DFT results

optB88-vdW gives a (100) slab of BaMg<sub>2</sub>AgGa intermetallic (space group I4mm) (film thickness 7.0 Å) a work function of 3.3 eV.

vdW-DF-C09 gives a (110) slab of Zr<sub>2</sub>Ta<sub>2</sub>Rh intermetallic (space group I4/mmm) (film thickness 7.0 Å) a work function of 3.8 eV.

hybrid DFT (HSE06) gives a (101) slab of NiAu<sub>2</sub>Zn<sub>3</sub> intermetallic (space group P4/mmm) (film thickness 8.6 Å) a work function of 4.2 eV.

DFT (PBEsol) gives the (100) surface of CaRu2As2 (space group I4/mmm) (8.3 Å film) a work function of 4.2 eV.